orthorhombic CuCN2 (copper(II) carbodiimide) (Cmcm), (100)-oriented surface, thickness t = 4.5 Å by MS0 (remark: doubtful: it includes the strain energy of another functional's geometry) => surface energy 0.55 J/m²
NbCuSn (Pnma) by optB88-vdW => density of states within about 0.4 eV of the Fermi level 0.340 states/eV per atom
tetragonal Ru1 Sn2 (I4/mcm), Os(Ru) defect, 1 in every 8 substituted by AM05 => density of states within about 0.4 eV of the Fermi level 0.664 states/eV per atom
monoclinic C1 Fe2 Ge2 Sc1 Y1 (Cm) by HSE03 => theoretical band gap 0.00 eV
orthorhombic Pb5 S8 Sn3 (Pmm2) by DFT-LDA (remark: doubtful: it includes the strain energy of another functional's geometry) => formation energy -0.57 eV per atom
rhombohedral Cd1 Cs4 F12 Ni3 (R-3m), Fe(Ni) defect (site 1 of 2), 1 in every 6 substituted by HSE06 hybrid DFT (remark: doubtful) => theoretical widest gap near the Fermi level 3.120 eV, theoretical gap between filled and empty levels 1.728 eV, net spin moment of the cell 10 μB, largest spin moment on one atom 3.705 μB
cubic F6 Sc1 V1 (Fm-3m) by r2SCAN meta-GGA (remark: doubtful: the run may have ended in a false, metastable or unconverged electronic or spin state) => spin polarisation near the Fermi level 100 %
monoclinic Bi2 Pb1 Se2 Te2 (P2/m) by DFT-LDA (remark: doubtful: it includes the strain energy of another functional's geometry) => formation energy -0.33 eV per atom
trigonal As2 C2 Hf1 Ta3 (P3m1), neutral V(C) defect (next to 6 Ta), periodic cell with 32 atoms by r²SCAN+SOC => density of states within about 0.4 eV of the Fermi level 0.290 states/eV per atom
orthorhombic Ni2 Si2 Y3 (Immm), (100)-oriented surface, thickness t = 4.0 Å by r²SCAN+rVV10 => theoretical band gap 0.00 eV
CoRhF6 (R-3), (11-20) surface, 5.0 Å film by DFT (PBEsol) => magnetic moment 0.50 μB per atom
trigonal S1 Se4 Te1 Zr3 (P3m1), As(S) defect, 1 in every 4 substituted by rVV10 (remark: doubtful: the average over energy may be far from the value at the Fermi level itself, and can even change the other way) => density of states within about 0.4 eV of the Fermi level 0.190 states/eV per atom